HSE run on wurtzite AlN (P63mc), Ta on Al's site, charge +1, spin 1/2, about Cs symmetry, nucleus: N with 3 Al at 1.91 Å and 1 Ta at 2.08 Å, 2.08 Å from the atom with the most spin finished: principal component of A(¹⁴N) with the smallest absolute value = 1.34 MHz, ¹⁴N A-tensor eigenvalue of intermediate magnitude = -5.47 MHz, largest-magnitude principal component of the nitrogen-14 hyperfine interaction = -5.67 MHz, core polarisation term of the ¹⁴N isotropic HFCC = -1.00 MHz
HSE run on zinc-blende BN, zinc substitutional on boron, charge 0, spin 1/2, about C3v symmetry, nucleus: N with 3 B at 1.53 Å and 1 Zn at 1.86 Å, with the most spin finished: principal component of A(¹⁴N) with the smallest absolute value = -5.39 MHz, ¹⁴N A-tensor eigenvalue of intermediate magnitude = -5.39 MHz, largest-magnitude principal component of the nitrogen-14 hyperfine interaction = 63.6 MHz, core polarisation term of the ¹⁴N isotropic HFCC = -23.2 MHz
HSE run on α-GaN, iridium substitutional on gallium, charge +1, spin 1/2, about Cs symmetry, nucleus: N with 3 Ga at 1.94 to 1.99 Å and 1 Ir at 1.99 Å, 1.99 Å from the atom with the most spin, mean of 2 alike finished: principal component of A(¹⁴N) with the smallest absolute value = 8.95 MHz, ¹⁴N A-tensor eigenvalue of intermediate magnitude = 10.8 MHz, largest-magnitude principal component of the nitrogen-14 hyperfine interaction = 29.8 MHz, core polarisation term of the ¹⁴N isotropic HFCC = -5.51 MHz